At the DFT (LDA) level, TiFePt2 in I4/mmm shows an electronic DOS in a window of about ±0.2 eV centered on the Fermi energy of 0.701 states/eV per atom, an average band velocity magnitude at EF of 3.640 10⁵ m/s, a spin polarisation of the electronic states near the Fermi level of -38.00 % and a largest local spin magnetic moment μ_spin of 2.448 μ_B. At the WC level, the (100) surface of Ag5Cu3 in I4mm (3.9 Å film) (remark: doubtful) shows an electronic DOS in a window of about ±0.2 eV centered on the Fermi energy of 0.279 states/eV per atom. At the DFT-r2SCAN level, NbCo2Al3(110) surface in P4/mmm (6.0 Å thick) shows an electronic DOS in a window of about ±0.2 eV centered on the Fermi energy of 0.863 states/eV per atom. At the r2SCAN+SOC level, Y3C in R-3m shows an electronic DOS in a window of about ±0.2 eV centered on the Fermi energy of 1.099 states/eV per atom and an average band velocity magnitude at EF of 1.782 10⁵ m/s. According to HISS, Sc2PdAu(110) surface in P4/mmm (9.4 Å thick) (remark: doubtful) has an electronic DOS in a window of about ±0.2 eV centered on the Fermi energy of 0.564 states/eV per atom. According to DFT-PBEsol, La2IrPd in P4/mmm has an electronic DOS in a window of about ±0.2 eV centered on the Fermi energy of 0.609 states/eV per atom, an average band velocity magnitude at EF of 5.092 10⁵ m/s, a GH of 19.57 GPa, a Young's modulus (Voigt–Reuss–Hill average) of 54.84 GPa, a C11 of 130.9 GPa and a C12 of 74.97 GPa. At the DFT-r2SCAN level, a (10-11)-oriented film of Pt2B (approximately 10 Å thick) shows an electronic DOS in a window of about ±0.2 eV centered on the Fermi energy of 0.324 states/eV per atom. According to DFT-HSE06, Ti4Ni2P3 in Amm2 has an electronic DOS in a window of about ±0.2 eV centered on the Fermi energy of 0.360 states/eV per atom. According to DFT-PBEsol, a (110)-oriented film of VFeGa (approx. thickness 10 Å, In instead of the outermost Ga) has an electronic DOS in a window of about ±0.2 eV centered on the Fermi energy of 0.858 states/eV per atom, a spin polarisation of the electronic states near the Fermi level of -0.48 % and a largest local spin magnetic moment μ_spin of 0.491 μ_B. According to DFT (LDA), Y3Cu2In3(10-10) surface in P-62m (19.4 Å thick) has an electronic DOS in a window of about ±0.2 eV centered on the Fermi energy of 0.776 states/eV per atom. According to SCAN+rVV10, a (101) film of Ti3Mo2Zn (about 9 Å thick ({310} on the underlying cubic axes), with Nb for the outermost Ti) has an electronic DOS in a window of about ±0.2 eV centered on the Fermi energy of 1.026 states/eV per atom. According to DFT-PBEsol, TaNiGa(110) surface in I4mm (12.1 Å thick) has an electronic DOS in a window of about ±0.2 eV centered on the Fermi energy of 0.621 states/eV per atom. According to DFT-PBEsol, Y6C2NTe3(010) surface in C2/m (16.9 Å thick) has an electronic DOS in a window of about ±0.2 eV centered on the Fermi energy of 0.336 states/eV per atom. At the DFT-r2SCAN level, MoPd5 in P-62m shows an electronic DOS in a window of about ±0.2 eV centered on the Fermi energy of 0.949 states/eV per atom. At the DFT (LDA) level, Sc2CoAl4Ge2(100) surface in I4/mmm (8.0 Å thick) shows an electronic DOS in a window of about ±0.2 eV centered on the Fermi energy of 0.637 states/eV per atom. According to DFT-HSE06, marcasite-type PtBi2(110) surface (8.6 Å thick) (remark: doubtful) has an electronic DOS in a window of about ±0.2 eV centered on the Fermi energy of 0.355 states/eV per atom. According to DFT (LDA), the (110) surface of Ti2FeIn in P4/mmm (6.1 Å film) has an electronic DOS in a window of about ±0.2 eV centered on the Fermi energy of 1.109 states/eV per atom. According to DFT-HSE06, the (110) surface of Y3Ru2In in P4/mmm (9.7 Å film) has an electronic DOS in a window of about ±0.2 eV centered on the Fermi energy of 0.591 states/eV per atom. According to DFT-r2SCAN, B2 ZrCo in Pm-3m (remark: not the ground state) has an electronic DOS in a window of about ±0.2 eV centered on the Fermi energy of 0.549 states/eV per atom, an average band velocity magnitude at EF of 5.285 10⁵ m/s, a spin polarisation of the electronic states near the Fermi level of 57.39 % and a largest local spin magnetic moment μ_spin of 1.480 μ_B. According to DFT-r2SCAN, RuCoCu2Al5(010) surface in Imm2 (12.3 Å thick) has an electronic DOS in a window of about ±0.2 eV centered on the Fermi energy of 0.456 states/eV per atom, a spin polarisation of the electronic states near the Fermi level of -7.56 % and a largest local spin magnetic moment μ_spin of 1.609 μ_B. According to DFT-PBEsol, a (100)-oriented film of Ca2Ni2Ge (approximately 9 Å thick, indexed in the ordered unit cell, with Li on the outermost Ca sites) has an electronic DOS in a window of about ±0.2 eV centered on the Fermi energy of 0.692 states/eV per atom. At the DFT-PBEsol level, Sr2MgAu(110) surface in P4/mmm (13.4 Å thick) (remark: doubtful) shows an electronic DOS in a window of about ±0.2 eV centered on the Fermi energy of 0.885 states/eV per atom. At the DFT-r2SCAN level, the (110) surface of PdNiSb in F-43m (8.3 Å film) shows an electronic DOS in a window of about ±0.2 eV centered on the Fermi energy of 0.725 states/eV per atom. According to rev-vdW-DF2, TiTaMo4 in Cmmm has an electronic DOS in a window of about ±0.2 eV centered on the Fermi energy of 0.574 states/eV per atom. At the DFT-PBEsol level, InGeTe2 in R-3m shows an electronic DOS in a window of about ±0.2 eV centered on the Fermi energy of 0.405 states/eV per atom and an average band velocity magnitude at EF of 7.609 10⁵ m/s. According to DFT-HSE06, SrPt2In2(010) surface in C2/m (8.8 Å thick) has an electronic DOS in a window of about ±0.2 eV centered on the Fermi energy of 0.452 states/eV per atom. According to TM, RhNi2Al3(110) surface in P4/mmm (12.3 Å thick) has an electronic DOS in a window of about ±0.2 eV centered on the Fermi energy of 0.481 states/eV per atom. According to DFT-r2SCAN, Hf4InC2As in P-6m2 has an electronic DOS in a window of about ±0.2 eV centered on the Fermi energy of 0.364 states/eV per atom. According to DFT-r2SCAN, MnP-type NiSi in Pnma has an electronic DOS in a window of about ±0.2 eV centered on the Fermi energy of 0.265 states/eV per atom. According to DFT-HSE06, MgNiIn(010) surface in Pnma (8.6 Å thick) has an electronic DOS in a window of about ±0.2 eV centered on the Fermi energy of 0.401 states/eV per atom. At the DFT-r2SCAN level, Y2Ta2C3(001) surface in C2/m (10.9 Å thick) shows an electronic DOS in a window of about ±0.2 eV centered on the Fermi energy of 0.423 states/eV per atom. According to DFT-r2SCAN, ScPdAuZn(110) surface in F-43m (11.3 Å thick) (remark: doubtful: the k-mesh, or the interpolation on it, may be too coarse) has an electronic DOS in a window of about ±0.2 eV centered on the Fermi energy of 0.564 states/eV per atom.